Task: estimate the r2SCAN+rVV10 result for rutile-type TiO2 with 2 substitutional Y on the Ti sublattice and 1 vacancy on the O sublattice per 8-formula-unit cell ((110) epilayer, -2% biaxial strain, most stable atomic arrangement identified, sp. gr. P1) (remark: not checked against measurements; for one orientation of the dopants).
Answer: normalised weight w_O at the valence band edge 0.98, proportion of the conduction band edge derived from titanium states 0.93 and proportion of the conduction band edge derived from oxygen states 0.05